{"compound": "HgZnPb2Bi4", "space_group": "I-4", "method": "PBEsol+D3(BJ)", "average DOS within approximately ±0.2 eV of the Fermi level [states/eV per atom]": 0.246}
{"compound": "Hf2AuNi", "space_group": "Amm2", "method": "DFT (LDA)", "average DOS within approximately ±0.2 eV of the Fermi level [states/eV per atom]": 0.980, "avg. Fermi velocity vF [10⁵ m/s]": 2.391}
{"compound": "Zn3GaAl", "space_group": "P6_3mc", "method": "DFT (LDA)", "remark": "doubtful: the k-mesh, or the interpolation on it, may be too coarse", "average DOS within approximately ±0.2 eV of the Fermi level [states/eV per atom]": 0.225}
{"compound": "CrB-type HfNi", "method": "DFT-HSE06", "average DOS within approximately ±0.2 eV of the Fermi level [states/eV per atom]": 0.473, "avg. Fermi velocity vF [10⁵ m/s]": 4.023}
{"compound": "NaCl-type BAs", "method": "GFN1-xTB (tight binding)", "average DOS within approximately ±0.2 eV of the Fermi level [states/eV per atom]": 0.361, "avg. Fermi velocity vF [10⁵ m/s]": 11.33, "relative energy vs. the sphalerite-type polymorph [meV atom⁻¹]": 902.1}
{"compound": "CaMgZnAl", "space_group": "F-43m", "system": "at a pressure of 4.5 GPa", "method": "WC", "average DOS within approximately ±0.2 eV of the Fermi level [states/eV per atom]": 0.292, "avg. Fermi velocity vF [10⁵ m/s]": 9.300}
{"compound": "hexagonal close-packed Ti", "system": "uniaxial [0001] strain of +2%, laterally clamped", "method": "HISS", "average DOS within approximately ±0.2 eV of the Fermi level [states/eV per atom]": 0.536, "avg. Fermi velocity vF [10⁵ m/s]": 4.415}
{"compound": "AgCuMn2O4", "space_group": "P-6m2", "method": "DFT-HSE06", "remark": "not the ground state", "average DOS within approximately ±0.2 eV of the Fermi level [states/eV per atom]": 0.178, "spin polarisation in the vicinity of the Fermi level [%]": 100, "highest spin magnetic moment among all atomic sites [Bohr magnetons]": 3.792}
{"compound": "HfTaSi", "space_group": "Ima2", "method": "HSE12", "average DOS within approximately ±0.2 eV of the Fermi level [states/eV per atom]": 0.386}
{"compound": "LaRu2RhB2", "space_group": "Cmmm", "system": "keeping the YRu2RhB2 lattice", "method": "DFT-PBEsol", "average DOS within approximately ±0.2 eV of the Fermi level [states/eV per atom]": 0.476, "orientationally averaged unscreened plasma frequency [eV]": 4.295, "product of resistivity and electron mean free path, averaged over directions [10⁻¹⁶ Ω m²]": 12.52}
{"compound": "NbWSSe3", "space_group": "P3m1", "system": "under biaxial strain of -1.6% in the (0001) plane", "method": "BEEF-vdW", "average DOS within approximately ±0.2 eV of the Fermi level [states/eV per atom]": 0.541, "E_strained − E_unstrained [meV atom⁻¹]": 7.221, "average in-plane normal stress (+ tensile, − compressive) [GPa]": -3.199}
{"compound": "ordered Hf0.75Ti0.25C", "space_group": "I4/mmm", "method": "DFT-PBEsol", "average DOS within approximately ±0.2 eV of the Fermi level [states/eV per atom]": 0.142, "GH [GPa]": 186.3, "Hill-averaged Young's modulus [GPa]": 447.5, "single-crystal elastic constant C11 [GPa]": 534.0, "single-crystal elastic constant C12 [GPa]": 106.4, "single-crystal elastic constant C13 [GPa]": 107.5}
{"compound": "ordered Sn0.2Ge0.2Si0.6", "space_group": "R3m", "method": "DFT-PBEsol", "average DOS within approximately ±0.2 eV of the Fermi level [states/eV per atom]": 0.083, "GH [GPa]": 41.70, "Hill-averaged Young's modulus [GPa]": 104.7, "single-crystal elastic constant C11 [GPa]": 126.6, "single-crystal elastic constant C12 [GPa]": 48.18, "single-crystal elastic constant C13 [GPa]": 34.92}
{"compound": "Y2Ag2Ga", "space_group": "Cmmm", "method": "DFT (LDA)", "average DOS within approximately ±0.2 eV of the Fermi level [states/eV per atom]": 0.746}
{"compound": "AuInSn", "space_group": "Ima2", "method": "vdW-DF-C09", "average DOS within approximately ±0.2 eV of the Fermi level [states/eV per atom]": 0.420}
{"compound": "Hf3S4Te2", "space_group": "C2/m", "system": "-1% biaxial strain in the (100) plane", "method": "DFT (LDA)", "average DOS within approximately ±0.2 eV of the Fermi level [states/eV per atom]": 0.163}
{"compound": "GaB3N3As", "space_group": "P3m1", "method": "DFT-r2SCAN", "average DOS within approximately ±0.2 eV of the Fermi level [states/eV per atom]": 0.059}
{"compound": "Rh2PdZn3", "space_group": "P4/mmm", "system": "at a pressure of 8 GPa", "method": "DFT-r2SCAN", "average DOS within approximately ±0.2 eV of the Fermi level [states/eV per atom]": 0.346}
{"compound": "BAlNAs", "space_group": "R3m", "method": "HISS", "average DOS within approximately ±0.2 eV of the Fermi level [states/eV per atom]": 0.132}
{"compound": "CuIn2", "space_group": "Fm-3m", "method": "TM", "average DOS within approximately ±0.2 eV of the Fermi level [states/eV per atom]": 0.325, "avg. Fermi velocity vF [10⁵ m/s]": 12.64}
{"compound": "FeCo2Rh", "space_group": "I-4m2", "system": "at a pressure of 4 GPa", "method": "DFT-r2SCAN", "average DOS within approximately ±0.2 eV of the Fermi level [states/eV per atom]": 0.705, "avg. Fermi velocity vF [10⁵ m/s]": 3.929, "spin polarisation in the vicinity of the Fermi level [%]": -58.66, "highest spin magnetic moment among all atomic sites [Bohr magnetons]": 3.049}
{"compound": "Mg2Co3Ga", "space_group": "R-3m", "system": "+2% biaxial strain in the (0001) plane, other dimensions held", "method": "DFT-HSE06", "average DOS within approximately ±0.2 eV of the Fermi level [states/eV per atom]": 0.190, "spin polarisation in the vicinity of the Fermi level [%]": 31.31, "highest spin magnetic moment among all atomic sites [Bohr magnetons]": 2.034}
{"compound": "yuanjiangite (AuSn)", "system": "uniaxially strained by -0.5% along [0001]", "method": "DFT-PBEsol", "average DOS within approximately ±0.2 eV of the Fermi level [states/eV per atom]": 0.329, "avg. Fermi velocity vF [10⁵ m/s]": 11.52, "E_strained − E_unstrained [meV atom⁻¹]": 0.241, "σ (uniaxial, tension positive) [GPa]": -0.730}
{"compound": "Sr2K2NiO2S2", "space_group": "I4/mmm", "method": "DFT-r2SCAN", "average DOS within approximately ±0.2 eV of the Fermi level [states/eV per atom]": 0.129, "spin polarisation in the vicinity of the Fermi level [%]": -65.49, "highest spin magnetic moment among all atomic sites [Bohr magnetons]": 1.620}